First-principles data

* rhombohedral InAl3O6 [R3]: GGA-PBEsol me* 0.36 m₀
* tetragonal SrY2Ta2O9 [I4/mmm], at 4 GPa: r²SCAN me* 0.44 m₀
* rhombohedral WMoS4 [R3m], +3% biaxial strain in the (0001) plane: GFN1-xTB (tight binding) me* 0.79 m₀
* WMoSe3Te, sheet, +1.5% uniaxial strain in its plane, at right angles to a shortest lattice vector, other dimensions held: r²SCAN me* 0.45 m₀
* cubic NaBaHfBiO6 [F-43m]: GGA-PBE (remark: doubtful) me* 0.35 m₀
* trigonal GeSi7C8 [P3m1]: GFN1-xTB (tight binding) me* 0.60 m₀
* α-mercurous molybdate, +1.6% uniaxial strain along [001]: r2SCAN+rVV10 me* 0.58 m₀
* rhombohedral HfZrNi2Sn2 [R3m]: GGA-PBE me* 0.50 m₀
* cubic Pb2HfTiO6 [Fm-3m], +2.4% uniaxial strain along [110]: r²SCAN (remark: doubtful) me* 0.87 m₀
* monoclinic Ge5SSeTe3 [Cm], +3% uniaxial strain along [010]: r²SCAN me* 0.21 m₀
* orthorhombic Li8SiGeO8 [Amm2], +1.6% uniaxial strain along [010]: GGA-PBE me* 0.63 m₀
* B1 strontium selenide, +3% biaxial strain in the (001) plane, other dimensions held: GGA-PBEsol (remark: doubtful) me* 0.40 m₀
* hexagonal Zn4InAlO7 [P6_3/mmc]: GGA-PBE me* 0.22 m₀
* orthorhombic hafnium titanate (HfTiO4) [Pmc2_1], +1.5% biaxial strain in the (100) plane, other dimensions held: GGA-PBEsol me* 1.29 m₀
* orthorhombic Ga4AlAs5 [Imm2], -0.75% uniaxial strain along [100]: GGA-PBEsol me* 0.04 m₀
* Mg2ZnSSe2 [I-4m2]: r²SCAN me* 0.21 m₀